First-principles data

[PET-OMat-S (machine-learned potential)] AlGa3N2SbP [Cm] (remark: doubtful: the cell and its end members may not have kept one structure): Ga3AlN2P2–Ga3AlN2Sb2 mixing energy (Cmm2 endmembers as reference) = 86.53 meV atom⁻¹